Relaxed structures from a DFT study of the reaction H2(g) → H* + H* (dissociative adsorption) at the two atoms of one dimer (bare As and bare As) on clean AlAs(001)-c(4×4)β

They can include metastable forms and reference structures, such as a clean host or a free molecule. Learned potentials proposed many of the starting structures, and made any amorphous part.

A slab (Al24As38H14), relaxed in r2SCAN+rVV10 with the first 28 atoms held:
76
Lattice="11.331 0 0 0 11.331 0 0 0 27.5" pbc="T T F"
H 0.594 0.594 6
H 6.259 0.594 6
H 2.239 2.239 6
H 7.904 2.239 6
H 5.072 5.072 6
H 10.737 5.072 6
H 0.594 6.259 6
H 6.259 6.259 6
H 2.239 7.904 6
H 7.904 7.904 6
H 5.072 10.737 6
H 10.737 10.737 6
As 1.416 1.416 6.994
As 7.082 1.416 6.994
As 4.249 4.249 6.994
As 9.915 4.249 6.994
As 1.416 7.082 6.994
As 7.082 7.082 6.994
As 4.249 9.915 6.994
As 9.915 9.915 6.994
Al 2.833 0 8.41
Al 8.498 0 8.41
Al 0 2.833 8.41
Al 5.665 2.833 8.41
Al 2.833 5.665 8.41
Al 8.498 5.665 8.41
Al 0 8.498 8.41
Al 5.665 8.498 8.41
As 9.912 1.427 9.83
As 4.227 1.476 9.829
As 1.476 4.227 9.828
As 7.109 4.214 9.825
As 4.214 7.109 9.825
As 9.921 7.127 9.825
As 1.427 9.912 9.83
As 7.127 9.921 9.824
Al 5.696 0.055 11.195
Al 5.616 5.616 11.193
Al 0.056 5.695 11.194
Al 0.038 0.039 11.274
Al 2.884 2.884 11.33
Al 8.559 2.864 11.262
Al 2.864 8.559 11.263
Al 8.635 8.635 11.257
As 7.114 7.115 12.405
As 10.041 4.237 12.6
As 4.238 10.04 12.601
As 7.116 1.445 12.676
As 1.451 1.451 12.695
As 1.446 7.115 12.675
As 4.272 4.272 12.819
As 10.001 10.002 12.821
Al 8.535 5.713 13.747
Al 5.713 8.534 13.75
Al 2.872 0.053 14.157
Al 8.625 0.23 14.193
Al 5.622 2.683 14.188
Al 0.054 2.873 14.159
Al 2.684 5.622 14.189
Al 0.23 8.625 14.193
As 7.184 4.404 15.278
As 9.829 7.07 15.284
As 4.403 7.185 15.283
As 7.069 9.829 15.287
As 4.216 1.386 15.724
As 10.027 1.548 15.716
As 1.387 4.216 15.726
As 1.548 10.028 15.714
As 6.201 6.198 16.709
As 8.023 8.02 16.725
As 8.94 3.482 16.788
As 10.775 5.313 16.783
As 3.479 8.941 16.791
As 5.313 10.776 16.784
H 6.106 8.654 19.586
H 5.734 8.091 19.896

A slab (Al24As38H14), relaxed in r2SCAN+rVV10 with the first 28 atoms held:
76
Lattice="11.331 0 0 0 11.331 0 0 0 27.5" pbc="T T F"
H 0.594 0.594 6
H 6.259 0.594 6
H 2.239 2.239 6
H 7.904 2.239 6
H 5.072 5.072 6
H 10.737 5.072 6
H 0.594 6.259 6
H 6.259 6.259 6
H 2.239 7.904 6
H 7.904 7.904 6
H 5.072 10.737 6
H 10.737 10.737 6
As 1.416 1.416 6.994
As 7.082 1.416 6.994
As 4.249 4.249 6.994
As 9.915 4.249 6.994
As 1.416 7.082 6.994
As 7.082 7.082 6.994
As 4.249 9.915 6.994
As 9.915 9.915 6.994
Al 2.833 0 8.41
Al 8.498 0 8.41
Al 0 2.833 8.41
Al 5.665 2.833 8.41
Al 2.833 5.665 8.41
Al 8.498 5.665 8.41
Al 0 8.498 8.41
Al 5.665 8.498 8.41
As 9.912 1.426 9.83
As 4.227 1.476 9.829
As 1.476 4.227 9.829
As 7.11 4.213 9.825
As 4.213 7.11 9.825
As 9.921 7.127 9.824
As 1.426 9.912 9.83
As 7.127 9.921 9.825
Al 5.695 0.056 11.195
Al 5.617 5.616 11.192
Al 0.055 5.696 11.195
Al 0.038 0.038 11.274
Al 2.884 2.883 11.329
Al 8.559 2.864 11.262
Al 2.864 8.559 11.262
Al 8.635 8.635 11.257
As 7.115 7.113 12.405
As 10.04 4.238 12.601
As 4.237 10.041 12.6
As 7.116 1.446 12.675
As 1.451 1.45 12.695
As 1.445 7.116 12.676
As 4.273 4.272 12.818
As 10.001 10.001 12.821
Al 5.712 8.535 13.746
Al 8.534 5.712 13.751
Al 2.872 0.053 14.158
Al 8.624 0.229 14.193
Al 5.622 2.685 14.188
Al 0.054 2.872 14.156
Al 2.684 5.621 14.187
Al 0.228 8.624 14.195
As 7.185 4.403 15.283
As 9.829 7.07 15.288
As 4.404 7.185 15.278
As 7.07 9.83 15.283
As 4.216 1.388 15.724
As 10.028 1.548 15.712
As 1.387 4.215 15.723
As 1.547 10.027 15.715
As 6.198 6.202 16.709
As 8.019 8.024 16.724
As 8.943 3.477 16.791
As 10.778 5.31 16.784
As 3.482 8.942 16.787
As 5.313 10.778 16.782
H 8.093 5.772 19.74
H 8.812 5.94 19.66
